Simulation summary

r²SCAN predicts that orthorhombic BeSiB₂N₄ (Pmn2₁) has an electron density-of-states effective mass of 0.74 m_0, a hole DOS mass of 1.41 m_0, a minimum CB to CB+1 separation ΔE_min around the CBM of 0.55 eV, a m*e along the lightest axis of 0.33 m_0, a m*e along the heaviest axis of 0.56 m_0 and an abs(Ec↑ − Ec↓) of 0.00 eV.
r²SCAN gives tetragonal calcium tin fluoride (CaSnF₆) (P4₂/m) an electron density-of-states effective mass of 0.71 m_0, a hole DOS mass of 6.05 m_0, a minimum CB to CB+1 separation ΔE_min around the CBM of 0.85 eV, a m*e along the lightest axis of 0.70 m_0, a m*e along the heaviest axis of 0.78 m_0 and an abs(Ec↑ − Ec↓) of 0.00 eV.
In experiments on AlAs (F-43m), the electron mass is 0.35 m_e (density-of-states, approximate). r²SCAN+rVV10 predicts that wurtzite AlAs (P6₃mc) has an electron density-of-states effective mass of 2.12 m_0, a hole DOS mass of 1.31 m_0, a minimum CB to CB+1 separation ΔE_min around the CBM of 0.25 eV, a m*e along the lightest axis of 0.29 m_0, a m*e along the heaviest axis of 0.33 m_0 and an abs(Ec↑ − Ec↓) of 0.00 eV.
a calculation of effective masses (r²SCAN on HSE06's structure, without spin-orbit coupling) gives rhombohedral BN (R3m) an electron density-of-states effective mass of 1.52 m_0, a hole DOS mass of 1.55 m_0, an average hole effective mass of 0.94 m_0, a minimum CB to CB+1 separation ΔE_min around the CBM of 0.13 eV, a m*e along the lightest axis of 0.48 m_0 and a m*e along the heaviest axis of 1.05 m_0.
r²SCAN+rVV10 predicts that orthorhombic Cs₃HI₂ (Amm2) has an electron density-of-states effective mass of 0.65 m_0, a hole DOS mass of 10.46 m_0, a minimum CB to CB+1 separation ΔE_min around the CBM of 0.47 eV, a m*e along the lightest axis of 0.57 m_0, a m*e along the heaviest axis of 0.94 m_0 and an abs(Ec↑ − Ec↓) of 0.00 eV.
r²SCAN+rVV10 predicts that monoclinic Ga(SO₄)F (C2/c) has an electron density-of-states effective mass of 0.60 m_0, a hole DOS mass of 3.60 m_0, a minimum CB to CB+1 separation ΔE_min around the CBM of 1.92 eV, a m*e along the lightest axis of 0.58 m_0, a m*e along the heaviest axis of 0.62 m_0 and an abs(Ec↑ − Ec↓) of 0.00 eV.
r²SCAN+rVV10 gives monoclinic MgSnO₂(OH)₂ (P2₁/c) an electron density-of-states effective mass of 0.35 m_0, a hole DOS mass of 7.33 m_0, a minimum CB to CB+1 separation ΔE_min around the CBM of 1.90 eV, a m*e along the lightest axis of 0.31 m_0, a m*e along the heaviest axis of 0.39 m_0 and an abs(Ec↑ − Ec↓) of 0.00 eV.
r²SCAN gives ZnBe2S3 (Cc) an electron density-of-states effective mass of 0.76 m_0, a hole DOS mass of 1.50 m_0, a minimum CB to CB+1 separation ΔE_min around the CBM of 0.02 eV, a m*e along the lightest axis of 0.38 m_0, a m*e along the heaviest axis of 0.78 m_0 and an abs(Ec↑ − Ec↓) of 0.00 eV.
r²SCAN+rVV10 gives trigonal sodium lutetium silver oxide (NaLu₂AgO₄) (P3̄m1) an electron density-of-states effective mass of 0.75 m_0, a hole DOS mass of 12.86 m_0, a minimum CB to CB+1 separation ΔE_min around the CBM of 1.59 eV, a m*e along the lightest axis of 0.58 m_0, a m*e along the heaviest axis of 0.97 m_0 and an abs(Ec↑ − Ec↓) of 0.00 eV.
r²SCAN predicts that orthorhombic BeSiN₂ (P2₁2₁2₁) has an electron density-of-states effective mass of 0.93 m_0, a hole DOS mass of 4.16 m_0, a minimum CB to CB+1 separation ΔE_min around the CBM of 0.14 eV, a m*e along the lightest axis of 0.45 m_0, a m*e along the heaviest axis of 0.81 m_0 and an abs(Ec↑ − Ec↓) of 0.00 eV.
r²SCAN+rVV10 gives monoclinic ScSbO₄ (P2₁/c) an electron density-of-states effective mass of 0.49 m_0, a hole DOS mass of 1.87 m_0, a minimum CB to CB+1 separation ΔE_min around the CBM of 0.91 eV, a m*e along the lightest axis of 0.43 m_0, a m*e along the heaviest axis of 0.61 m_0 and an abs(Ec↑ − Ec↓) of 0.00 eV.
r²SCAN+rVV10 gives BaB2Se6 (Cmce) an electron density-of-states effective mass of 2.23 m_0, a hole DOS mass of 0.73 m_0, a minimum CB to CB+1 separation ΔE_min around the CBM of 0.13 eV, a m*e along the lightest axis of 0.78 m_0, a m*e along the heaviest axis of 4.28 m_0 and an abs(Ec↑ − Ec↓) of 0.00 eV.
r²SCAN+rVV10 predicts that monoclinic InAsO₄ (P2₁/c) has an electron density-of-states effective mass of 0.30 m_0, a hole DOS mass of 7.79 m_0, a minimum CB to CB+1 separation ΔE_min around the CBM of 2.89 eV, a m*e along the lightest axis of 0.28 m_0, a m*e along the heaviest axis of 0.32 m_0 and an abs(Ec↑ − Ec↓) of 0.00 eV.
r²SCAN gives monoclinic Ga(NH₂)F₂ (Cc) an electron density-of-states effective mass of 0.47 m_0, a hole DOS mass of 4.10 m_0, a minimum CB to CB+1 separation ΔE_min around the CBM of 4.19 eV, a m*e along the lightest axis of 0.42 m_0, a m*e along the heaviest axis of 0.51 m_0 and an abs(Ec↑ − Ec↓) of 0.00 eV.
r²SCAN+rVV10 predicts that rhombohedral dysprosium silver telluride (DyAg₃Te₃) (R3̄) has an electron density-of-states effective mass of 0.27 m_0, a hole DOS mass of 0.85 m_0, a minimum CB to CB+1 separation ΔE_min around the CBM of 0.49 eV, a m*e along the lightest axis of 0.13 m_0, a m*e along the heaviest axis of 0.47 m_0 and an abs(Ec↑ − Ec↓) of 0.00 eV.
r²SCAN+rVV10 predicts that RbKNa2Bi2Si2O7(CO3)2 (P1) has an electron density-of-states effective mass of 2.39 m_0, a hole DOS mass of 9.86 m_0, a minimum CB to CB+1 separation ΔE_min around the CBM of 0.23 eV, a m*e along the lightest axis of 0.98 m_0, a m*e along the heaviest axis of 4.87 m_0 and an abs(Ec↑ − Ec↓) of 0.00 eV.
r²SCAN+rVV10, without spin-orbit coupling, at 300 K predicts that Mg3ZnSe4 (I-42m) has an electron density-of-states effective mass of 0.20 m_0 and a hole DOS mass of 3.65 m_0.
r²SCAN gives tetragonal ordered Mg₀.₅Zn₀.₅O (P4/nmm) an electron density-of-states effective mass of 0.31 m_0, a hole DOS mass of 5.49 m_0, a minimum CB to CB+1 separation ΔE_min around the CBM of 2.55 eV, a m*e along the lightest axis of 0.31 m_0, a m*e along the heaviest axis of 0.32 m_0 and an abs(Ec↑ − Ec↓) of 0.00 eV.
As measured, CaO (phase not stated) has an electron mass of 0.68 m_e (700 to 800 K, polaron, Hall mobility). r²SCAN predicts that hexagonal calcium oxide (CaO) (P6₃/mmc) has an electron density-of-states effective mass of 0.89 m_0, a hole DOS mass of 2.36 m_0, a minimum CB to CB+1 separation ΔE_min around the CBM of 1.22 eV, a m*e along the lightest axis of 0.43 m_0, a m*e along the heaviest axis of 1.14 m_0 and an abs(Ec↑ − Ec↓) of 0.00 eV.
r²SCAN predicts that cubic ordered Mg₀.₉₃₇₅Zn₀.₀₆₂₅S (I4̄3m) has an electron density-of-states effective mass of 0.28 m_0, a hole DOS mass of 6.52 m_0, a minimum CB to CB+1 separation ΔE_min around the CBM of 0.20 eV, a m*e along the lightest axis of 0.28 m_0, a m*e along the heaviest axis of 0.28 m_0 and an abs(Ec↑ − Ec↓) of 0.00 eV.
r²SCAN+rVV10 predicts that GeSi2O6 (Pnma) has an electron density-of-states effective mass of 0.45 m_0, a hole DOS mass of 2.98 m_0, a minimum CB to CB+1 separation ΔE_min around the CBM of 0.05 eV, a m*e along the lightest axis of 0.37 m_0, a m*e along the heaviest axis of 0.51 m_0 and an abs(Ec↑ − Ec↓) of 0.00 eV.
a calculation of effective masses (r²SCAN on HSE06's structure, without spin-orbit coupling) gives Pb2ZrO4 (P42/mbc) an electron density-of-states effective mass of 0.58 m_0, a hole DOS mass of 3.19 m_0, an average hole effective mass of 1.44 m_0, a minimum CB to CB+1 separation ΔE_min around the CBM of 0.56 eV, a m*e along the lightest axis of 0.32 m_0 and a m*e along the heaviest axis of 0.81 m_0.
r²SCAN+rVV10 gives monoclinic Li₂TiSnO₂(AsO₄)₂ (P2₁/m) an electron density-of-states effective mass of 17.17 m_0, a hole DOS mass of 7.39 m_0, a minimum CB to CB+1 separation ΔE_min around the CBM of 0.00 eV, a m*e along the lightest axis of 3.39 m_0, an abs(Ec↑ − Ec↓) of 0.00 eV and an energy of the next band above the CBM at the same k-point, relative to the CBM of 0.24 eV.
r²SCAN predicts that hafnon (HfSiO₄) has an electron density-of-states effective mass of 10.28 m_0, a hole DOS mass of 3.46 m_0, a minimum CB to CB+1 separation ΔE_min around the CBM of 0.00 eV, a m*e along the lightest axis of 1.70 m_0, a m*e along the heaviest axis of 16.84 m_0 and an abs(Ec↑ − Ec↓) of 0.00 eV.
r²SCAN+rVV10 gives orthorhombic Na₂SrTeI₂ (Pmmn) an electron density-of-states effective mass of 1.62 m_0, a hole DOS mass of 1.76 m_0, a minimum CB to CB+1 separation ΔE_min around the CBM of 0.00 eV, a m*e along the lightest axis of 0.38 m_0, a m*e along the heaviest axis of 9.77 m_0 and an abs(Ec↑ − Ec↓) of 0.00 eV.
r²SCAN+rVV10 gives tetragonal K₂Ba₂MgHf₂O₅F₆ (P4/nmm) an electron density-of-states effective mass of 1.12 m_0, a hole DOS mass of 2.58 m_0, a minimum CB to CB+1 separation ΔE_min around the CBM of 0.00 eV, a m*e along the lightest axis of 0.40 m_0, an abs(Ec↑ − Ec↓) of 0.00 eV and an energy of the next band above the CBM at the same k-point, relative to the CBM of 0.00 eV.
r²SCAN, without spin-orbit coupling, at 300 K predicts that hexagonal Ge₃Sb₂O₉ (P6₃/m) has an electron density-of-states effective mass of 1.99 m_0 and a hole DOS mass of 1.88 m_0.
r²SCAN+rVV10, without spin-orbit coupling, at 300 K predicts that Ag2BeSiSe2S2 (Pc) has an electron density-of-states effective mass of 0.23 m_0 and a hole DOS mass of 1.30 m_0.
r²SCAN predicts that tetragonal Li₂BeGeS₄ (I4̄) has an electron density-of-states effective mass of 0.96 m_0, a hole DOS mass of 0.82 m_0, a minimum CB to CB+1 separation ΔE_min around the CBM of 0.96 eV, a m*e along the lightest axis of 0.66 m_0, a m*e along the heaviest axis of 1.22 m_0 and an abs(Ec↑ − Ec↓) of 0.00 eV.
r²SCAN gives orthorhombic magnesium zinc beryllium sulfide (MgZn₂Be₃S₆) (Pna2₁) an electron density-of-states effective mass of 2.04 m_0, a hole DOS mass of 1.47 m_0, a minimum CB to CB+1 separation ΔE_min around the CBM of 0.00 eV, a m*e along the lightest axis of 0.47 m_0, a m*e along the heaviest axis of 2.96 m_0 and an abs(Ec↑ − Ec↓) of 0.00 eV.
r²SCAN gives GaCl3 (C2/m) an electron density-of-states effective mass of 0.68 m_0, a hole DOS mass of 8.91 m_0, a minimum CB to CB+1 separation ΔE_min around the CBM of 0.22 eV, a m*e along the lightest axis of 0.63 m_0, a m*e along the heaviest axis of 0.76 m_0 and an abs(Ec↑ − Ec↓) of 0.00 eV.
r²SCAN predicts that Li6CaTe4 (P42/nmc) has an electron density-of-states effective mass of 0.64 m_0, a hole DOS mass of 3.57 m_0, a r²SCAN mean hole effective mass mh* of 1.85 m_0, a minimum CB to CB+1 separation ΔE_min around the CBM of 0.00 eV, a m*e along the lightest axis of 0.45 m_0 and a m*e along the heaviest axis of 0.56 m_0.